When a (100)-oriented AlBAs<sub>2</sub> surface (#115) (d<sub>slab</sub> = 9.1 Å) is calculated with LDA, the conduction band minimum below the vacuum level is 4.74 eV.
When Mn<sub>2</sub>Fe<sub>2</sub>Co (#166) is calculated with MACE-MPA-0 (machine-learned potential), the atomic volume is 11.2 Å3/atom.
When a (11-20)-oriented AgCu<sub>4</sub>Al<sub>3</sub> surface (#156) (d<sub>slab</sub> = 4.1 Å) is calculated with HISS, the computed VBM–CBM gap is 0.00 eV.
When Sc<sub>5</sub>GaN<sub>6</sub> (#12) is calculated with LDA, the hole effective mass m<sub>h</sub>* harmonically averaged over directions is 0.396 m_e.